When Pb$_{2}$TeSe [P4/mmm, tetragonal] is calculated with GFN1-xTB (tight binding) (remark: doubtful: the cell and its end members may not have kept one structure), the ΔH$_{mix}$ relative to PbSe (Fm-3m) and PbTe (Fm-3m) is 39.53 meV per atom. We ran DFT (LDA) on Pb$_{4}$Te$_{3}$Se [Pm-3m, cubic] (remark: doubtful: the cell and its end members may not have kept one structure) and found that its ΔH$_{mix}$ relative to PbSe (Fm-3m) and PbTe (Fm-3m) is 23.24 meV per atom.